We ran r2SCAN+rVV10 on Ho2CdS4 spinel and found that its volume is 25 Å³/atom.

We ran r²SCAN on the KVTeO6 (11-24) surface (P-31c) and found that its surface energy is 0.4 J/m2.

When CsTaS3 (P63mc) is calculated with r2SCAN+rVV10, the formation energy is -1.4 eV/atom.

When Eckstrom–Adcock carbide (Fe7C3) (P63mc) is calculated with r2SCAN+DMFT at 600 K with a fixed double counting, paramagnetic, with an assumed rate for phonons, the resistivity at 600 K by DMFT is 89 μΩ cm.

When the C40 moly disilicide (10-11) surface is calculated with r²SCAN, the surface energy is 2.1 J/m2.

We ran r2SCAN, averaged at 300 K, over all directions on SrTi4O9 (Pmmn) and found that its mean hole mass is 9.00 mₑ.

We ran HSE06 on BiInO3 (bismuth indate) (Pcca) and found that its formation energy is -1.3 eV/atom.

When the (110) surface of Ru3Sn7 (Im-3m) is calculated with r²SCAN, the work function is 4.3 eV.